DFT results

r2SCAN meta-GGA run on BaNiGe (P213, #198) finished: 5p orbital population per Ba atom (occupied states) = 6.0, barycentre of the filled part of the Ba 5p band referenced to the Fermi energy = -13.61 eV, 3d orbital population per Ni atom (occupied states) = 9.0, barycentre of the filled part of the Ni 3d band referenced to the Fermi energy = -1.68 eV, 4s orbital population per Ge atom (occupied states) = 1.6, barycentre of the filled part of the Ge 4s band referenced to the Fermi energy = -8.38 eV
r2SCAN meta-GGA run on Eu2RhSbO7 (Imma, #74) finished: 5s orbital population per Sb atom (occupied states) = 0.7, barycentre of the filled part of the Sb 5s band referenced to the Fermi energy = -9.49 eV, 5p orbital population per Sb atom (occupied states) = 1.1, barycentre of the filled part of the Sb 5p band referenced to the Fermi energy = -6.38 eV, 2p orbital population per O atom (occupied states) = 4.9, barycentre of the filled part of the O 2p band referenced to the Fermi energy = -4.01 eV
r2SCAN+rVV10 run on TlGdSiS4 (P21, #4) finished: 3p orbital population per Si atom (occupied states) = 2.2, 3p orbital population per S atom (occupied states) = 4.6, VBM-referenced center of mass of the occupied S 3p partial DOS = -1.94 eV
r2SCAN+rVV10 run on C2H6O2N4 (P21/c) finished: 2p orbital population per C atom (occupied states) = 2.0, VBM-referenced center of mass of the occupied C 2p partial DOS = -6.55 eV, 1s orbital population per H atom (occupied states) = 0.5, VBM-referenced center of mass of the occupied H 1s partial DOS = -7.54 eV, 2p orbital population per O atom (occupied states) = 4.7, VBM-referenced center of mass of the occupied O 2p partial DOS = -3.39 eV
r2SCAN meta-GGA run on Ti4AsTe5 (C2/m, #12) finished: 5s orbital population per Te atom (occupied states) = 1.8, barycentre of the filled part of the Te 5s band referenced to the Fermi energy = -11.32 eV, 5p orbital population per Te atom (occupied states) = 4.4, barycentre of the filled part of the Te 5p band referenced to the Fermi energy = -2.94 eV
r2SCAN+U run on Rb2HgNpCl6 (R3, #146) finished: 4p orbital population per Rb atom (occupied states) = 6.0, VBM-referenced center of mass of the occupied Rb 4p partial DOS = -9.52 eV, 5d orbital population per Hg atom (occupied states) = 10, VBM-referenced center of mass of the occupied Hg 5d partial DOS = -3.74 eV, 6d orbital population per Np atom (occupied states) = 2.1, 5f orbital population per Np atom (occupied states) = 3.8
r2SCAN meta-GGA run on NaPb2NpO6 (P21/c, #14) finished: 5f orbital population per Np atom (occupied states) = 3.5, VBM-referenced center of mass of the occupied Np 5f partial DOS = -2.16 eV, 2p orbital population per O atom (occupied states) = 4.6, VBM-referenced center of mass of the occupied O 2p partial DOS = -2.26 eV
r2SCAN+rVV10 run on C16H20CoMo6N6O22 (P-1, #2) finished: 3d orbital population per Co atom (occupied states) = 7.2, VBM-referenced center of mass of the occupied Co 3d partial DOS = -1.92 eV, 4d orbital population per Mo atom (occupied states) = 3.4, VBM-referenced center of mass of the occupied Mo 4d partial DOS = -5.46 eV, 2p orbital population per C atom (occupied states) = 2.6, VBM-referenced center of mass of the occupied C 2p partial DOS = -5.58 eV
r2SCAN+rVV10 run on Sc4BiSb3 (I4/mmm, #139) finished: 5s orbital population per Sb atom (occupied states) = 1.6, barycentre of the filled part of the Sb 5s band referenced to the Fermi energy = -9.41 eV, 5p orbital population per Sb atom (occupied states) = 4.0, barycentre of the filled part of the Sb 5p band referenced to the Fermi energy = -2.56 eV
r2SCAN meta-GGA run on ScNb3(PO4)6 (R3, #146) finished: 3d orbital population per Sc atom (occupied states) = 1.1, VBM-referenced center of mass of the occupied Sc 3d partial DOS = -3.14 eV, 4d orbital population per Nb atom (occupied states) = 2.5, VBM-referenced center of mass of the occupied Nb 4d partial DOS = -4.59 eV, 3p orbital population per P atom (occupied states) = 1.0, VBM-referenced center of mass of the occupied P 3p partial DOS = -5.07 eV
r2SCAN+rVV10 run on HfBi2 (Pnnm, #58) finished: 5d orbital population per Hf atom (occupied states) = 3.1, barycentre of the filled part of the Hf 5d band referenced to the Fermi energy = -2.37 eV, 6s orbital population per Bi atom (occupied states) = 1.7, barycentre of the filled part of the Bi 6s band referenced to the Fermi energy = -11.31 eV, 6p orbital population per Bi atom (occupied states) = 3.3, barycentre of the filled part of the Bi 6p band referenced to the Fermi energy = -3.18 eV
r2SCAN meta-GGA run on Ni3Pt4B2 (C2/m, #12) finished: 3d orbital population per Ni atom (occupied states) = 8.8, barycentre of the filled part of the Ni 3d band referenced to the Fermi energy = -2.03 eV, 5d orbital population per Pt atom (occupied states) = 8.9, barycentre of the filled part of the Pt 5d band referenced to the Fermi energy = -3.53 eV, 2p orbital population per B atom (occupied states) = 2.6, barycentre of the filled part of the B 2p band referenced to the Fermi energy = -5.39 eV